First-principles data

compound & symmetry & system & method & result \\
\hline
Na6Sn2S7 & C2/c & -1.5% biaxial strain in the (100) plane & DFT-PBE & longest Sn bond length in the first coordination shell 2.469 angstrom; out-of-plane strain ε_⊥ for the (100) orientation 2.352 % \\
orthorhombic Au4In3Sn & Pmm2, #25 & -1.5% biaxial strain in the (010) plane & DFT-PBE & longest Sn bond length in the first coordination shell 3.096 angstrom \\
Sn6SiC5 & Cm & at 6 GPa & DFT-r2SCAN & longest Sn bond length in the first coordination shell 3.732 angstrom; relative change in volume ΔV/V_0 -12.17 % \\
monoclinic ZnSnAl4O8 & C2/m, #12 & +1.5% biaxial strain in the (001) plane & DFT-PBEsol & longest Sn bond length in the first coordination shell 2.286 angstrom; out-of-plane strain ε_⊥ for the (001) orientation -1.376 % \\
Sn2FeNbO6 & Pmm2 & -1.6% uniaxial strain along [010] & rev-vdW-DF2 & longest Sn bond length in the first coordination shell 2.666 angstrom; average transverse strain 0.757 % \\
orthorhombic Sn2SSe & Pmn21, #31 & - & rev-vdW-DF2 & longest Sn bond length in the first coordination shell 2.805 angstrom \\
monoclinic Au3In2Sn3 & Pm, #6 & -2.4% biaxial strain in the (010) plane & DFT-PBE & longest Sn bond length in the first coordination shell 3.324 angstrom \\
monoclinic SnGe2Se3 & C2/m, #12 & +2.25% biaxial strain in the (010) plane & DFT-PBE & longest Sn bond length in the first coordination shell 3.219 angstrom; out-of-plane strain ε_⊥ for the (010) orientation -1.070 % \\